| formula | case | theory | remark | ΔE_des [eV] |
|---|---|---|---|---|
| otherwise clean InAs(111)B-2×2 | reaction CH3* → CH3(g) (desorption of a radical) at a surface As adatom, nothing adsorbed on one neighboring As, simulation cell of 1.92 nm² | rev-vdW-DF2//r2SCAN+rVV10 | not checked against measurements | 1.02 |